Simulation summary

According to DFT-r2SCAN, Rb4HfO4 in P-1, triclinic has a net magnetic moment of 0.0 μB per atom. According to r2SCAN+U+rVV10, Fe7Ge5O18 in P1, triclinic (remark: the magnetic order is undecided) has a net magnetic moment of 0.1 μB per atom. According to DFT-r2SCAN, Fe2P-type Pt2Ge in P-62m, hexagonal has a net magnetic moment of 0.0 μB per atom. At the DFT-r2SCAN level, MgGeO3 in Pbca, orthorhombic shows a net magnetic moment of 0.0 μB per atom. According to DFT-r2SCAN, Ti3Tc in Immm has a net magnetic moment of 0.0 μB per atom. According to DFT-r2SCAN, MoIr3 in P63/mmc, hexagonal has a net magnetic moment of 0.0 μB per atom. At the r2SCAN+rVV10 level, Zn2GeSiP4 in I-4, tetragonal shows a net magnetic moment of 0.0 μB per atom. At the r2SCAN+rVV10 level, MgZr5N6 in C2/m, monoclinic shows a net magnetic moment of 0.0 μB per atom. At the HSE06+D3 level, Cd4ZnSe5 in R3m, rhombohedral shows a net magnetic moment of 0.0 μB per atom. According to DFT-HSE06, Ga3AlBi4 in P-43m has a net magnetic moment of 0.0 μB per atom. According to r2SCAN+U, Cr3(PO4)2 in P21/c, monoclinic has a net magnetic moment of 0.0 μB per atom. According to r2SCAN+rVV10, Ga2GeSe in P-4m2, tetragonal has a net magnetic moment of 0.0 μB per atom. According to r2SCAN+rVV10, Ti5O2 in C2/m, monoclinic has a net magnetic moment of 0.0 μB per atom. At the DFT-r2SCAN level, Sc2Rh3Au3 in P4mm, tetragonal shows a net magnetic moment of 0.0 μB per atom. According to DFT-HSE06, CaMg3SiN4 in I41/a, tetragonal has a net magnetic moment of 0.0 μB per atom. At the DFT-r2SCAN level, ThHf2Co9 in R-3m shows a net magnetic moment of 0.9 μB per atom. According to DFT-r2SCAN, Sc7BCl12 in R3, rhombohedral has a net magnetic moment of 0.0 μB per atom. At the DFT-r2SCAN level, Ba4UN4 in C2, monoclinic (remark: the magnetic order is undecided) shows a net magnetic moment of 0.0 μB per atom. At the DFT-r2SCAN level, Heusler Cu2TiIn in Fm-3m shows a net magnetic moment of 0.0 μB per atom. According to DFT-r2SCAN, Bi6TaO12 in R-3, rhombohedral has a net magnetic moment of 0.0 μB per atom. At the r2SCAN+U level, Sr3FeTiO7 in Aea2 (remark: the magnetic order is undecided) shows a net magnetic moment of 0.3 μB per atom. At the DFT-r2SCAN level, orthopyroxene LiScGe2O6 shows a net magnetic moment of 0.0 μB per atom. At the r2SCAN+U+rVV10 level, CoSb(PO4)2 in P-1, triclinic (remark: the magnetic order is undecided) shows a net magnetic moment of 0.1 μB per atom. According to DFT-r2SCAN, NaCaTiTaO6 in P21, monoclinic has a net magnetic moment of 0.0 μB per atom.